Within r2SCAN+D3(BJ), the Pd₅Zn₂Si (100) surface in Pbam (10.7 Å thick film) is found to have a vacuum work function of 4.45 eV.
the La₂LuScO₆ (112̄0) surface in P3m1 (7.4 Å thick film) was studied in r2SCAN, where its ionization energy equals 4.30 eV.
Within PBEsol, ordered Sn₀.₂₅Ge₀.₇₅ in Pmm2 is found to have a calculated ε(lowest unoccupied) − ε(highest occupied) of 0.000 eV.
Rb4STe in R-3m was studied in PBEsol, where its shear modulus (VRH average) equals 6.19 GPa, its VRH Young's modulus equals 16.32 GPa, its stiffness matrix element C11 equals 21.92 GPa, its stiffness matrix element C12 equals 11.15 GPa, its stiffness matrix element C13 equals 11.30 GPa and its stiffness matrix element C33 equals 23.76 GPa.
A neutral H interstitial in Mg3MoO6 in R-3 (40-atom cell) was studied in HSE06 (remark: doubtful: differences from other cells or methods may come from unequal k-meshes, smearings or other settings), where its maximum local spin moment equals 0.588 μ_B.
Within PET-MAD-S 1.6 (machine-learned potential), the Cl(S) defect (next to 3 Al and 1 Zn) in ZnAl₅S₈ in F4̄3m (substituted fraction x = 1/32) is found to have an energy of substitution of 1.17 eV.
Within PBEsol, the (101) surface of Ti3FeIr2 in P4/mmm (8.4 Å film) is found to have a vacuum work function of 3.89 eV.
Within PBEsol+DMFT, the Ir(Ti)× defect (site 2 of 2) in Ti₂Ir₂Co₂ZnAl in P4̄m2 (32-atom supercell) is found to have a maximum PM-phase persistent d-shell moment of 0.675 μ_B and a largest equal-time local magnetic moment of any d shell of 1.570 μ_B.